Calculated properties

Formula & System & Theory & Remark & Largest free energy barrier at 25 °C measured from the reactants or any preceding minimum [kJ/mol] \\
\hline
Si-Si bond cleavage in SiH2(SiH3)-SiH3 (a cluster model of silicon) by HF2⁻ in aqueous solution & plus 4 explicit H2O, etchant conc. 1 M, proceeding directly with no adduct on a path other than the lowest found & DLPNO-CCSD(T)/CBS//B3LYP-D4 plus ωB97M-V/SMD solvation & this method missed its lab check & 122.3 \\